Task: estimate the r2SCAN+rVV10 shifted to the HSE06 gap result for PtS2 (R-3m).
Answer: n_∞ 3.10, ε_∞ 9.60, optical constant n at 589 nm 3.70, optical birefringence (λ → ∞) 0.673, birefringence at a wavelength of 589 nm 0.904 and threshold energy for direct absorption of 1 per micrometer 2.31 eV

Task: estimate the r2SCAN+rVV10 shifted to the HSE06 gap result for ZnGaAlTe4 (I-4).
Answer: n_∞ 2.85, ε_∞ 8.11, optical constant n at 589 nm 3.27, optical birefringence (λ → ∞) 0.018, birefringence at a wavelength of 589 nm 0.058 and threshold energy for direct absorption of 1 per micrometer 2.12 eV

Task: estimate the r2SCAN shifted to the HSE06 gap result for Ra2CdMoO6 (No. 225).
Answer: n_∞ 2.21, ε_∞ 4.86, optical constant n at 589 nm 2.29, Abbe's number 19, threshold energy for direct absorption of 1 per micrometer 3.96 eV and calculated absorption edge offset above E_g 0.27 eV

Task: estimate the r2SCAN shifted to the HSE06 gap result for thortveitite-type Mg2As2O7.
Answer: n_∞ 1.70, ε_∞ 2.90, optical constant n at 589 nm 1.72, optical birefringence (λ → ∞) 0.017, birefringence at a wavelength of 589 nm 0.018 and Abbe's number 56

Q: What does r2SCAN shifted to the HSE06 gap give for SrAgF4 (No. 88)?
A: The n_∞ is 1.63, the ε_∞ is 2.65, the optical constant n at 589 nm is 1.66, the optical birefringence (λ → ∞) is 0.158, the birefringence at a wavelength of 589 nm is 0.190 and the Abbe's number is 19.

Q: What does r2SCAN+U shifted to the HSE06 gap give for NaBa3FeO6 (No. 167)?
A: The n_∞ is 2.24, the ε_∞ is 5.04, the optical constant n at 589 nm is 2.47, the optical birefringence (λ → ∞) is 0.002, the birefringence at a wavelength of 589 nm is 0.010 and the threshold energy for direct absorption of 1 per micrometer is 2.68 eV.

Task: estimate the r2SCAN shifted to the HSE06 gap result for BaCu2F8 (No. 5).
Answer: n_∞ 1.65, ε_∞ 2.74, optical constant n at 589 nm 1.71, optical birefringence (λ → ∞) 0.172, birefringence at a wavelength of 589 nm 0.235 and Abbe's number 13

Q: What does r2SCAN shifted to the HSE06 gap give for BiGaHfO5 (No. 15)?
A: The n_∞ is 2.17, the ε_∞ is 4.69, the optical constant n at 589 nm is 2.24, the optical birefringence (λ → ∞) is 0.080, the birefringence at a wavelength of 589 nm is 0.078 and the Abbe's number is 21.

Task: estimate the r2SCAN+U shifted to the HSE06 gap result for Li3Mg2WO6 (C2/m).
Answer: n_∞ 1.97, ε_∞ 3.88, optical constant n at 589 nm 1.98, optical birefringence (λ → ∞) 0.114, birefringence at a wavelength of 589 nm 0.431 and threshold energy for direct absorption of 1 per micrometer 1.87 eV

Task: estimate the r2SCAN+U shifted to the HSE06 gap result for BiV5O10 (No. 12).
Answer: n_∞ 3.10, ε_∞ 9.59, optical constant n at 589 nm 2.71, optical birefringence (λ → ∞) 0.211, birefringence at a wavelength of 589 nm 1.268 and threshold energy for direct absorption of 1 per micrometer 0.97 eV

Task: estimate the r2SCAN shifted to the HSE06 gap result for Rb2LiCuH4 (No. 70).
Answer: n_∞ 1.80, ε_∞ 3.25, optical constant n at 589 nm 1.89, optical birefringence (λ → ∞) 0.076, birefringence at a wavelength of 589 nm 0.111 and Abbe's number 12

Task: estimate the r2SCAN+U shifted to the HSE06 gap result for Tl4SrMn3F12 (No. 229).
Answer: n_∞ 1.73, ε_∞ 2.99, optical constant n at 589 nm 1.76, Abbe's number 36, threshold energy for direct absorption of 1 per micrometer 4.45 eV and calculated absorption edge offset above E_g 0.84 eV

Task: estimate the r2SCAN shifted to the HSE06 gap result for KAlF4 (No. 123).
Answer: n_∞ 1.37, ε_∞ 1.88, optical constant n at 589 nm 1.38, optical birefringence (λ → ∞) 0.008, birefringence at a wavelength of 589 nm 0.008 and Abbe's number 130

Task: estimate the r2SCAN+rVV10 shifted to the HSE06 gap result for YMnInTe3 (No. 11).
Answer: n_∞ 3.00, ε_∞ 9.01, optical constant n at 589 nm 3.73, optical birefringence (λ → ∞) 0.053, birefringence at a wavelength of 589 nm 0.099 and threshold energy for direct absorption of 1 per micrometer 1.85 eV

Task: estimate the r2SCAN+rVV10 shifted to the HSE06 gap result for CsTlHgCl4 (No. 11).
Answer: n_∞ 1.89, ε_∞ 3.57, optical constant n at 589 nm 1.94, optical birefringence (λ → ∞) 0.104, birefringence at a wavelength of 589 nm 0.114 and Abbe's number 23

Task: estimate the r2SCAN shifted to the HSE06 gap result for Pb7Cl2F12 (No. 174).
Answer: n_∞ 1.93, ε_∞ 3.71, optical constant n at 589 nm 1.97, optical birefringence (λ → ∞) 0.028, birefringence at a wavelength of 589 nm 0.031 and Abbe's number 32

Q: What does r2SCAN shifted to the HSE06 gap give for SrGa2(SeO3)4 (No. 2)?
A: The n_∞ is 1.86, the ε_∞ is 3.46, the optical constant n at 589 nm is 1.89, the optical birefringence (λ → ∞) is 0.121, the birefringence at a wavelength of 589 nm is 0.130 and the Abbe's number is 40.

Q: What does r2SCAN+rVV10 shifted to the HSE06 gap give for AuAlBr3Cl (No. 1)?
A: The n_∞ is 1.86, the ε_∞ is 3.44, the optical constant n at 589 nm is 1.90, the optical birefringence (λ → ∞) is 0.165, the birefringence at a wavelength of 589 nm is 0.178 and the Abbe's number is 31.

Task: estimate the r2SCAN+rVV10 shifted to the HSE06 gap result for C10H10Cl2HgN6O2 (No. 2).
Answer: n_∞ 1.83, ε_∞ 3.36, optical constant n at 589 nm 1.88, optical birefringence (λ → ∞) 0.372, birefringence at a wavelength of 589 nm 0.411 and Abbe's number 23

Q: What does r2SCAN+rVV10 shifted to the HSE06 gap give for BaPb2Cl6 (No. 162)?
A: The n_∞ is 1.86, the ε_∞ is 3.45, the optical constant n at 589 nm is 1.91, the optical birefringence (λ → ∞) is 0.036, the birefringence at a wavelength of 589 nm is 0.039 and the Abbe's number is 25.

Task: estimate the r2SCAN+rVV10 shifted to the HSE06 gap result for C12H12Cl2N2Zn (No. 11).
Answer: n_∞ 1.80, ε_∞ 3.24, optical constant n at 589 nm 1.86, optical birefringence (λ → ∞) 0.369, birefringence at a wavelength of 589 nm 0.460 and Abbe's number 15

Q: What does r2SCAN shifted to the HSE06 gap give for K2BO2(OH) (Pnma)?
A: The n_∞ is 1.52, the ε_∞ is 2.32, the optical constant n at 589 nm is 1.53, the optical birefringence (λ → ∞) is 0.055, the birefringence at a wavelength of 589 nm is 0.058 and the Abbe's number is 66.

Task: estimate the r2SCAN+rVV10 shifted to the HSE06 gap result for LiLuCl4 (No. 13).
Answer: n_∞ 1.78, ε_∞ 3.17, optical constant n at 589 nm 1.81, optical birefringence (λ → ∞) 0.024, birefringence at a wavelength of 589 nm 0.026 and Abbe's number 43

Q: What does r2SCAN shifted to the HSE06 gap give for CsK3Au2H6 (No. 164)?
A: The n_∞ is 1.80, the ε_∞ is 3.26, the optical constant n at 589 nm is 1.90, the optical birefringence (λ → ∞) is 0.106, the birefringence at a wavelength of 589 nm is 0.131 and the threshold energy for direct absorption of 1 per micrometer is 2.74 eV.